Computed values

r2SCAN + SOC predicts that conduction electrons in Pb<sub>2</sub>Bi<sub>2</sub>Se<sub>5</sub> (space group P-3m1, No. 164) (remark: The undoped crystal's own electrons and holes change the coefficient by 10 μV/K or more up to 10¹⁹ per cm³ at 600 K and up to 10¹⁹ at 900 K, and the second set's often at heavier doping and lower temperature too. Those values, of which some even have their sign reversed, hang on the gap, and on giving electrons and holes the same relaxation time. r2SCAN usually makes a gap too narrow. HSE06 gives these bands a gap of 0.30 eV) has a peak τ-scaled power factor σS²/τ at 600 K under the constraint abs(S) ≥ 100 μV K⁻¹ of 3.9 ×10¹⁰ W/(m K² s).
r2SCAN + SOC gives holes in La3AuO6 (space group P2/m) a peak thermoelectric power factor per relaxation time at 300 K of 13 ×10¹⁰ W/(m K² s), a peak thermoelectric power factor per relaxation time at 600 K of 20 ×10¹⁰ W/(m K² s) and a peak thermoelectric power factor per relaxation time at 900 K of 21 ×10¹⁰ W/(m K² s).
r2SCAN + SOC gives conduction electrons in AuIrSe<sub>2</sub> (space group R-3m, No. 166) (remark: The undoped crystal's own electrons and holes change the coefficient by 10 μV/K or more up to 10¹⁹ per cm³ at 900 K, and the second set's often at heavier doping and lower temperature too. Those values hang on the gap, and on giving electrons and holes the same relaxation time. r2SCAN usually makes a gap too narrow. HSE06 gives these bands a gap of 1.40 eV) a peak thermoelectric power factor per relaxation time at 300 K of 16 ×10¹⁰ W/(m K² s), a peak thermoelectric power factor per relaxation time at 600 K of 44 ×10¹⁰ W/(m K² s) and a peak thermoelectric power factor per relaxation time at 900 K of 84 ×10¹⁰ W/(m K² s).
r2SCAN + SOC gives conduction electrons in TlHPO<sub>3</sub> (space group P2<sub>1</sub>/c, No. 14) a peak thermoelectric power factor per relaxation time at 300 K of 13 ×10¹⁰ W/(m K² s), a peak thermoelectric power factor per relaxation time at 600 K of 29 ×10¹⁰ W/(m K² s) and a peak thermoelectric power factor per relaxation time at 900 K of 44 ×10¹⁰ W/(m K² s).
r2SCAN + SOC predicts that p-type carriers in calcium silicofluoride (CaSiF6) (space group Fm-3m) (remark: The holes are so heavy that they may hop rather than move in bands, which the calculation assumes) has a peak thermoelectric power factor per relaxation time at 300 K of 27 ×10¹⁰ W/(m K² s), a peak thermoelectric power factor per relaxation time at 600 K of 29 ×10¹⁰ W/(m K² s) and a peak thermoelectric power factor per relaxation time at 900 K of 27 ×10¹⁰ W/(m K² s).
HSE06 + SOC predicts that conduction electrons in Ag<sub>2</sub>PbO<sub>2</sub> (space group C2/c, No. 15) has a peak thermoelectric power factor per relaxation time at 300 K of 3.1 ×10¹⁰ W/(m K² s), a peak thermoelectric power factor per relaxation time at 600 K of 9.8 ×10¹⁰ W/(m K² s) and a peak thermoelectric power factor per relaxation time at 900 K of 22 ×10¹⁰ W/(m K² s).
HSE06 + SOC predicts that conduction electrons in BaCa<sub>3</sub>Si<sub>10</sub>O<sub>6</sub>N<sub>12</sub> (space group P1, No. 1) has a peak thermoelectric power factor per relaxation time at 300 K of 4.3 ×10¹⁰ W/(m K² s), a peak thermoelectric power factor per relaxation time at 600 K of 9.2 ×10¹⁰ W/(m K² s) and a peak thermoelectric power factor per relaxation time at 900 K of 14 ×10¹⁰ W/(m K² s).
HSE06 + SOC predicts that conduction electrons in KSr(CO<sub>3</sub>)F (space group P-6m2, No. 187) has a peak thermoelectric power factor per relaxation time at 300 K of 3.3 ×10¹⁰ W/(m K² s), a peak thermoelectric power factor per relaxation time at 600 K of 9.1 ×10¹⁰ W/(m K² s) and a peak thermoelectric power factor per relaxation time at 900 K of 16 ×10¹⁰ W/(m K² s).